Simulation summary

Crystal  Symmetry  Case  Method  Result
ordered CsSr₀.₅Ca₀.₅Br₃  P2₁/c  -  r2SCAN+rVV10  total magnetic moment per atom 0.00 μB per atom
Tl₆SBr₄  P4/mnc  -  HSE06  calculated band gap E_g 2.09 eV
Ac₂CuNiO₆  Fm3̄m  double counting: fixed, kelvin: 600  PBEsol+DMFT at 600 K with a fixed double counting  magnetic-ion PDOS normalized to the total DOS at the poorer DMFT gap edge (0 when the gap is absent or determined by a wide band) 0.0 %
U2CoBiSb3  P-4m2  -  r2SCAN+rVV10  calculated band gap E_g 0.00 eV
RbCuFeF₇  Amm2  -  r2SCAN+U  maximum on-site magnetic moment 4.00 μB; magnetization 0.00 T; E(lowest non-FM order) − E(FM) -170 meV per magnetic atom
Rb₂MgBr₂Cl₂  I4/mmm  -  r2SCAN+rVV10  total magnetic moment per atom 0.00 μB per atom
Tl₃Fe₅O₉  C2  -  r2SCAN  volume 13.8 Å3/atom
LiTi₂V₂O₆  C2  element: Li  r2SCAN  average binding energy of interstitial Li 1.20 eV per atom; average open-circuit voltage (OCV) for Li insertion 1.20 V; relative volume change on filling with lithium 2.0 %; energy above the convex hull of competing phases when fully loaded with lithium 18 meV/atom; maximum strain on full Li insertion 3.0 %